Simulation summary

- BaSr5Ga4 (C2/m): DFT-r2SCAN magnetisation 0.022 T, spin polarisation at Fermi level 7 %
- NbMnFeGa (F$\bar{4}$3m): DFT-r2SCAN site moments (Nb) -0.70 μB, site moments (Mn) 3.42 μB, site moments (Fe) 2.67 μB, site moments (Ga) -0.04 μB
- Yb$_{2}$Co$_{2}$SiC (Immm): DFT-r2SCAN nearest neighbours (Co–C) 1.76 Å, nearest neighbours (Co–Si) 2.27 Å, nearest neighbours (Yb–C) 2.51 Å
- LaPdAsO (P4/nmm): DFT-HSE06 calculated band gap 0.0 eV